First-principles data

crystal; system; theory; remark; most stable defect charge state at the valence-band edge of 4H-SiC [e]; thermodynamically stable charge state with the Fermi level at the 4H-SiC CBM [e]
Si dangling bond (backed by three C) with Sb in place of the Si near the interface of nitrided SiO2 on the polar faces of 4H-SiC; 4H-SiC (0001) Si-face/SiO2 after nitridation, interface 1, 0.7 Å into the 4H-SiC; HSE06; "one site in one model; shallow levels aren't counted"; 1; 0.00